tetragonal As4 Be2 Ge1 Si1 [I-4, no. 82] was studied in HSE06 + SOC, where its intrinsic carrier concentration at 600 K equals 3e+14 per cm³ and its intrinsic carrier concentration at 900 K equals 2.8e+16 per cm³.